Calculated properties

Compound, Case, Method, E(HOMO) at a distance of 1.8 Å [eV], E(HOMO) at a distance of 2 Å [eV]
neutral C atom interacting with a neutral Pb atom in vacuum, lowest electronic state identified, scalar-relativistic r2SCAN, -5.28, -4.85